Calculated properties

Calculations on an N atom (bonded to 2 H and N; donating 2 H bonds to O) of intact adsorbed N2H4 on clean (101) face of TiO<sub>2</sub> in the anatase structure (coverage 0.86 per nm²) with r2SCAN ΔSCF on r2SCAN+rVV10 geometries (remark: not checked against measurements) yield a N 1s binding energy shift relative to N bonded to 2 H and N in gas-phase N<sub>2</sub>H<sub>4</sub> of -0.88 eV, a N 1s chemical shift in the initial-state approximation, referenced to nitrogen bonded to 2 H and one N in the free N<sub>2</sub>H<sub>4</sub> molecule of 1.00 eV and a relaxation contribution to the N 1s chemical shift, referenced to nitrogen bonded to 2 H and one N in the free N<sub>2</sub>H<sub>4</sub> molecule of -1.88 eV.
Calculations on a near-interfacial O_i defect in the a-Al<sub>2</sub>O<sub>3</sub>/single-layer MoS<sub>2</sub> heterostructure (0.4 Å into the monolayer MoS2 from interface 1, bonded to 1 S at charge 0, bonded to 2 Al + 1 H at charge -2) with r2SCAN+rVV10 (remark: one site in one model; one charge is only metastable; includes a wider rearrangement of the stack; the defect moves or rebonds away from this site; not converged with the cell's size; its depth differs with its charge; the same calculation in HSE06 missed its lab check) yield a CTL (0/-1) referenced to the VBM of single-layer MoS<sub>2</sub> of 2.57 eV and a CTL (0/-2) referenced to the VBM of single-layer MoS<sub>2</sub> of 1.87 eV.
Calculations on the gas-phase conversion of Al(CH<sub>3</sub>)(OH)Cl to Al(OH)<sub>2</sub>Cl via protonolysis by H<sub>2</sub>O with release of CH<sub>4</sub> with ωB97X-D3(BJ) yield a distance between the newly bonded Al and O atoms in the first product of 1.68 Å, a Mayer's bond order for the new aluminum-oxygen bond in the first-listed product of 1.26, a q<sub>Hirshfeld</sub>(Al) in product 1 of 0.67 e, a new H–C bond length in the second product of 1.10 Å and a H-C Mayer BO (bond formed, product 2) of 1.00.
Calculations on the reaction Zn-O + H2S → Zn-SH + H-O of one molecule with one Zn-O bond in glassy InGaZnO<sub>4</sub> (at one 2.06 Å bond picked as typical, with the attacked Zn bonded to 5 O, and the leaving O to 1 Ga, 1 Zn and 2 In at angles of 95°, 104° and 125° to the bond) with r2SCAN+rVV10 (remark: a learned potential made the glass; other bonds change too; the molecule falls apart with no barrier; includes a lasting rearrangement of the glass) yield a ZPE-corrected minus uncorrected reaction energy (both measured from the free gas and the empty glass) of 0.17 eV.
Calculations on the transition state for gas-phase ligand exchange between MoI<sub>4</sub> and Zn(C<sub>2</sub>H<sub>5</sub>)<sub>2</sub> to give Mo(C<sub>2</sub>H<sub>5</sub>)I<sub>3</sub> and Zn(C<sub>2</sub>H<sub>5</sub>)I (triplet path) with ωB97X-D3(BJ) yield a fragment spin population of reactant 1 of 1.91.
Calculations on F substituting for N at an a-type threading edge dislocation (TED) in hexagonal GaN (P6<sub>3</sub>mc) (Burgers vector 1/3⟨11-20⟩, line along [0001], glide plane (1-100), core structure: 8 ring, one defect per 10.4 Å of line) with dielectric-dependent r2SCAN hybrid on r2SCAN geometries (remark: the same calculation in r2SCAN missed its lab check in Si; the clean core has a lower form, which was corrected for; the core shifts or is rebuilt, so it depends on the defects' spacing) yield a defect–dislocation binding energy at midgap E<sub>F</sub>, q = 0 at the core and q = +2 in the bulk, positive for attraction of 2.49 eV.
With DD-PBE0 on HSE06 geometries, we obtain for the (Al<sub>Zr</sub> + N<sub>O</sub>) complex in HfZrO<sub>4</sub> (Pc) (polar orthorhombic phase, Hf and Zr in alternate (001) planes, charge +3, spin 1/2, on the O site with 1 Hf and 2 Zr at a mean 2.11 Å, about C1 symmetry, nucleus: Zr with 7 O at 2.09 to 2.30 Å, 3.01 Å from the atom with the most spin) (remark: the isotropic part lacks core polarization) a ⁹¹Zr dipolar hyperfine term T (A∥ = a<sub>iso</sub> + 2T) of -1.09 MHz.
With r2SCAN+rVV10, we obtain for regular Hf–O bond, near-interface, HfO<sub>2</sub> on Si(001) (1.7 Å into the amorphous HfO2 from interface 1, the upper (001) face of Si against HfO2, total charge 0, reaction: among the atoms of Hf-O + HF, a step that breaks Si-O, O-Hf, O-H and Hf-F and forms Si-F, O-H and O-Hf) (remark: one path at one site in one model; an end point may not be fully relaxed; not checked against measurements) an E<sub>IS</sub> relative to neutral site + HF(g) of -1.07 eV and an energy change from the isolated neutral site and gaseous HF to the final state of 0.43 eV.
Calculations on the point defect Cu<sub>Mg</sub> in cubic MgO (Fm-3m) (neutral, 1 unpaired electron, 1e20 defects/cm³) with r2SCAN + T-matrix and Boltzmann transport (remark: this method missed its lab check; leaves out scattering by the defect's spin or reorientation) yield a relative lowering of the 300 K lattice thermal conductivity of 20 % and an increase in thermal resistivity at 300 K of 4.7 m K/kW.
Calculations on the point defect Mn<sub>Si</sub> in diamond cubic Si (Fd-3m) (charge +1, 2 unpaired electrons, no free-carrier scattering, 1e20 defects/cm³) with HSE06 (partly with r2SCAN force constants) + T-matrix and Boltzmann transport (remark: the same calculation in r2SCAN missed its lab check on dopants that give free carriers; leaves out scattering by the defect's spin or reorientation; from a small supercell, whose images affect the defect strongly) yield a κ<sub>L</sub> (300 K, defect mass perturbation only) of 133 W m⁻¹ K⁻¹ and a κ<sub>lat</sub> at 300 K with the defect modeled as a pure force-constant perturbation of 83.6 W m⁻¹ K⁻¹.
With PBEsol on r2SCAN geometries, we obtain for Cd migration by the vacancy mechanism in ZrC (Fm-3m) (on C's site, paired with a vacancy of C) (remark: the same calculation in r2SCAN missed its lab check) an extrinsic diffusion activation energy (fixed vacancy concentration) of 3.15 eV.
With PBEsol ΔSCF on r2SCAN+rVV10 geometries, we obtain for a C atom (in CH3; bonded to 3 H, and to 3 Ta of the surface) of reacted AlMe3 (split into C2H5Al (on Ta), H (on Ta) and CH3 (on Ta)) on Ta(110) (clean surface) (coverage 0.81 per nm²) (remark: its lab check passed, but had no case like this; other products may be lower) a binding energy of the C 1s photoemission line (zero at the Fermi level, calibrated using one measured line) of 284.23 eV.